Calculated properties

formula	symmetry	case	method	calculated bandgap [eV]
ordered Sc0.5Al0.5N	C2/m, monoclinic	uniaxial strain ε = -1% along [001]	HSE	1.8
MoReS2Se2	P-6m2, hexagonal	ε = +1.5% along [11-20], all other strain components zero	PBE+D3(BJ)	0.0